harmonic transition-state theory on optB88-vdW//rev-vdW-DF2 predicts that the reaction SiH3Cl* → SiH2Cl* + H* on Ru/Si-terminated CsCl-type RuSi(110) precovered with 2.1 tmm per nm² (0.97 nm² cell, tmm: trimethylenemethane) (remark: the same calculation in rev-vdW-DF2 missed its lab check on clean surfaces' barriers) has a log10 of the site-normalized backward rate constant in s⁻¹ at unit coverages, 300 °C of 9.3 and a log10(reaction probability per collision from the gas) at 300 °C, site blocking by the layer ignored of 0.0.
harmonic transition-state theory on rev-vdW-DF2 predicts that CH3CH2I(ads) → C2H5(ads) + I(ads) on Mo(110) at an I precoverage of 5.3 nm⁻² (1.12 nm² of surface per periodic cell) (remark: this method missed its lab check on clean surfaces' barriers; the layer rearranges into a higher form than its reference, and a lower one may exist) has a log10 of the site-normalized backward rate constant in s⁻¹ at unit coverages, 300 °C of -0.1.
harmonic transition-state theory on optB88-vdW//rev-vdW-DF2 predicts that the reaction Ru(cymene)* → Ru(cyclo[C(C(CH3)2)CHCHC(CH3)CHCH])* + H* on Ru(0001) (cymene: p-cymene) (remark: the same calculation in rev-vdW-DF2 missed its lab check on barriers; an adsorbate's ring lies on the surface, and has nearly left its metal) has a log10 of the site-normalized backward rate constant in s⁻¹ at unit coverages, 300 °C of 2.9.
harmonic transition-state theory on rev-vdW-DF2 gives the reaction Ni(iPr-dad)* → Ni(CH3CH(CH3)NCHCHNC(CH3)CH3)* + H* on Ni/Si-terminated NiSi(010) (axes b < a < c) (iPr-dad: 1,4-diisopropyl-1,4-diazabutadiene) (remark: this method missed its lab check on barriers) a log10 of the site-normalized backward rate constant in s⁻¹ at unit coverages, 300 °C of 5.9.
harmonic transition-state theory on r2SCAN+rVV10//rev-vdW-DF2 gives AlH2* + NiCl2* → AlH2Cl* + NiCl* on NiAl(100) (Al termination) (remark: the same calculation in rev-vdW-DF2 missed its lab check on barriers; a lower minimum than the products' lies just after the saddle) a log10 of the site-normalized backward rate constant in s⁻¹ at unit coverages, 300 °C of 10.0.
harmonic transition-state theory on optB88-vdW//rev-vdW-DF2 predicts that the surface reaction of adsorbed Si3H8 with adsorbed Br, giving adsorbed SiH3SiH2SiH2 and HBr, on Si-terminated tetragonal MoSi2(112) carrying 6.5 pre-adsorbed Br per nm² (1.24 nm² of surface per periodic cell) (remark: the same calculation in rev-vdW-DF2 missed its lab check on clean surfaces' barriers; the surface itself rearranges; the layer rearranges into a higher form than its reference, and a lower one may exist; the layer has a lower arrangement that the search missed; the barrier may be too high, as the path starts above the reactants' lowest state) has a log10 of the site-normalized backward rate constant in s⁻¹ at unit coverages, 300 °C of -1.3.
harmonic transition-state theory on r2SCAN+rVV10//rev-vdW-DF2 predicts that the dissociation of Rh(cyclo[C(CHCH3)CHCHCHCH])(CHD)* into Rh(CHD)* and cyclo[C(CHCH3)CHCHCHCH]* on the Rh(100) surface (chd: 1,3-cyclohexadiene) (remark: the same calculation in rev-vdW-DF2 missed its lab check on barriers; the barrier may be far too high, as the path may not begin at the reactant's lowest pose; the path may not begin at the reactant's pose; DFT didn't follow the whole path) has a log10 of the site-normalized backward rate constant in s⁻¹ at unit coverages, 300 °C of 7.0.
harmonic transition-state theory on r2SCAN+rVV10//rev-vdW-DF2 predicts that the reaction Co(Me-amd)2* + O* → Co(Me-amd)* + CH3NC(CH3)(O)NCH3* on Co(0001) (Me-amd: N,N'-dimethylacetamidinate) (remark: the same calculation in rev-vdW-DF2 missed its lab check on barriers; the saddle has no imaginary mode on a rigid slab; its magnetic state may differ from rev-vdW-DF2's; the barrier may be too low, as DFT didn't follow the whole path; DFT didn't follow the whole path) has a log10 of the site-normalized backward rate constant in s⁻¹ at unit coverages, 300 °C of 12.6.
harmonic transition-state theory on RPBE//rev-vdW-DF2 gives RuF5* + AlH2* → RuF4* + AlH2F* on RuAl(110) (Al/Ru termination) (remark: the saddle has no imaginary mode on a rigid slab) a log10 of the site-normalized backward rate constant in s⁻¹ at unit coverages, 300 °C of -9.9.